DFT results

formula  space group  theory  remark  formation energy from the elements [eV per atom]
Ir3Zn  P4/mmm  vdW-DF-cx  -  -0.05
CaMg2Ni2  I4/mmm  rMS-RPBEl  -  -0.02
Sc4Se3Te3  Cm  r2SCAN+D3(BJ)  -  -1.66
Tl2LiAgThO4  Cm  HSE  -  -1.75
Li2GaO2F  P-3m1  LAK  -  -2.60
BiTe2  C2/m  GGA-PBEsol  -  -0.12
Ca3SeC3  P-6m2  vdW-DF3-opt2  -  -0.69
MgCd2CuO4  R3m  r²SCAN  -  -1.36
ordered Fe2Al0.5Ga0.5B2  C2/m  TPSS  doubtful: it includes the strain energy of another functional's geometry  -0.36
CaMgSn  F-43m  GGA-PBEsol  -  -0.49
Co3PtN  Pm-3m  TPSS  -  0.01
MgPd2Cu  Fm-3m  TPSS  doubtful: it includes the strain energy of another functional's geometry  -0.46
TaZnGaSi  I-4m2  MACE-MPA-0 (machine-learned potential)  -  -0.14
Sn2Pb5Si  R3m  GGA-PBEsol  -  0.31
SrYGa  I4/mmm  r²SCAN  -  -0.42
Pb3S2Se  C2/c  TM  doubtful: it includes the strain energy of another functional's geometry  -0.58